Computed values

| formula | functional | remark | result |
|---|---|---|---|
| cubic ScPd3(100)/orthorhombic calcium stannate (010) interface | r²SCAN+rVV10 | this method failed a lab check: work of separation | work of separation 3.11 J/m² |
| tetragonal dimolybdenum nitride (001)/hexagonal zirconium monotelluride (10-10) interface | r²SCAN+rVV10 | - | work of separation 1.27 J/m²; shortest distance across 2.77 Å; contact potential -0.955 eV |
| tetragonal Ir3Si(110)/monoclinic zirconium tritelluride (10-1) interface | r²SCAN+rVV10 | - | work of separation 2.76 J/m²; shortest distance across 2.50 Å; contact potential 0.682 eV |
| tin(100) on a titanium nitride (001) (rock salt type) substrate | r²SCAN+rVV10 | - | work of separation 1.03 J/m²; work of adhesion (at most twice the metal's surface energy) 1.03 J/m²; contact angle 43.3 degrees; spacing 2.87 Å |
| rhodium(001) on a titanium nitride (001) (rock salt type) substrate | r²SCAN+rVV10 | - | work of separation 3.36 J/m²; work of adhesion (at most twice the metal's surface energy) 3.36 J/m²; contact angle 84.7 degrees; spacing 2.02 Å |
| Pa-3 MgSe2(110) on P63/mmc MoTe2(0001) | r²SCAN+rVV10 | - | work of separation 0.311 J/m²; shortest distance across 2.89 Å; interface dipole 0.344 eV |
| Fm-3m ZrC(100) on P6222 NbSi2(10-10) | r²SCAN+rVV10 | - | work of separation 2.54 J/m²; shortest distance across 1.93 Å; contact potential 0.371 eV |
| tetragonal lanthanum oxyfluoride (100)/tetragonal copper indium diselenide (110) interface | r²SCAN+rVV10 | - | work of separation 1.13 J/m²; shortest distance across 1.98 Å; interface dipole -2.42 eV |